Calculated properties

Formula & Space group & Case & expt. & Theory & Remark & Result \\
\hline
ZrMoSe4 & Cm & sheet, 1 layer & - & PBE+D3(BJ) & - & WF 5.60 eV \\
CdI2-type SnSe$_{2}$ & - & free-standing 2D crystal, layer count 1 & - & PBE+D3 & - & m$_{e}$* 0.33 m0 \\
Bi2SbGaTe6 & Cm & - & - & DFT-LDA & doubtful: it includes the strain energy of another functional's geometry & formation energy per atom -0.13 eV per atom \\
δ-SnAu(10$\bar{1}$0) & - & slab thickness = 11.5 Å & bulk SnAu (B8_1, P63/mmc): band gap = 0 eV (a metal, no gap) & r2SCAN meta-GGA & - & theoretical electronic band gap 0.00 eV \\
B2 MoW(110) & - & slab thickness = 4.4 Å & - & DFT-LDA & - & theoretical electronic band gap 0.00 eV \\
trigonal Co$_{2}$Mn & No. 164 & - & - & r2SCAN meta-GGA & - & theoretical electronic band gap 0.00 eV \\
orthorhombic Ag$_{3}$Rh & No. 65 & - & - & DFT (PBEsol) & - & near-Fermi-level density of states (DOS, window half-width ≈ 0.4 eV) 0.671 states/eV per atom \\
orthorhombic VWNb$_{2}$O$_{8}$ & No. 35 & - & - & DFT (PBEsol) & not the ground state & lowest zone-center optical phonon frequency (negative if imaginary) 133.3 1/cm \\
WVS4 & C2/m & sheet, 2 layers & - & optB88-vdW & - & WF 5.99 eV \\
orthorhombic Rb$_4$MoSe$_2$S$_2$ & Cmm2 & - & - & r2SCAN+rVV10 & - & net magnetic moment μ 0.22 Bohr magnetons per atom \\
cubic PdRbCsCl$_{6}$ & No. 216 & neutral $\mathrm{V_{Rb}}$ center, cell size N$_{atoms}$ = 36 & - & DFT (PBEsol) & - & theoretical maximum gap around the Fermi energy 1.254 eV; theoretical gap between the highest occupied and lowest unoccupied levels 0.000 eV \\
cubic Mo$_{5}$Ta$_{3}$ & No. 229 & - & - & EAM (force field) & - & arithmetic mean of the Voigt and Reuss shear moduli 97.55 GPa; modulus of elasticity (Hill average) 257.2 GPa; C$_{11}$ 354.7 GPa; C$_{12}$ 176.7 GPa; C$_{44}$ 103.7 GPa; ω$_{max}$(Γ) of the simulation cell 254.4 1/cm \\
wurtzite AlN & No. 186 & $\mathrm{O_{N}}$ center, (0001)-oriented, in-plane biaxial strain of +0.75%, 1 of 18 sites doped & undoped AlN (wurtzite, P63mc): band gap = 6.2 eV (298 K) & PBE+D4 & - & theoretical maximum gap around the Fermi energy 3.851 eV; theoretical gap between the highest occupied and lowest unoccupied levels 0.000 eV \\
InAlGaSe2S & - & sheet & - & HSE06@PBE & doubtful & E$_{vac}$ − E$_{CBM}$ 3.52 eV \\
CdHgSTe & R3m & - & - & PET-OMat-S+D3(BJ) (machine-learned potential) & - & formation energy per atom -0.26 eV per atom \\
MoW$_{2}$S$_{4}$Se$_{2}$ & - & free-standing 2D crystal & - & PBEsol+U & - & ionization potential 5.61 eV \\
trigonal MoTiNb$_{2}$N$_{4}$ & No. 164 & - & - & DFT (PBE) & - & length of lattice vector a 2.913 Å; c-axis lattice parameter 11.37 Å \\
rhombohedral Pb$_{2}$GaHg$_{2}$Pt & No. 166 & $\mathrm{Ge_{Ga}}$ center, 1/4 substitution & - & DFT (PBE) & - & near-Fermi-level density of states (DOS, window half-width ≈ 0.4 eV) 0.399 states/eV per atom \\
Mo3SeS2Te3 & - & sheet & - & HSE06@PBE & - & theoretical electronic band gap 1.66 eV \\
hexagonal BN & No. 187 & neutral $\mathrm{H_{i}}$ center, cell size N$_{atoms}$ = 36 & - & rev-vdW-DF2 & - & largest atomic shift in the host crystal 0.390 Å \\
tetragonal CuZrSiAs & No. 129 & neutral $\mathrm{V_{Si}}$ center, 32-atom supercell, elemental reference states & - & rev-vdW-DF2 & doubtful: it includes the strain energy of another functional's geometry & E$_{f}$ 1.84 eV \\
rhombohedral LiGeSi(11$\bar{2}$0) & No. 160 & slab thickness = 9.7 Å & - & r2SCAN+D3(BJ)-ATM & - & near-Fermi-level density of states (DOS, window half-width ≈ 0.2 eV) 0.262 states/eV per atom \\
monoclinic Zn$_{3}$CdO$_{4}$ & No. 6 & $\mathrm{Cu_{Zn}}$ center (site 1 of 3), 1/12 substitution & - & WC & - & theoretical gap between the highest occupied and lowest unoccupied levels 0.000 eV \\
AgCu2Sn & Ama2 & (100) surface, 4.4 Å film & - & DFT (PBE) & - & WF 4.29 eV \\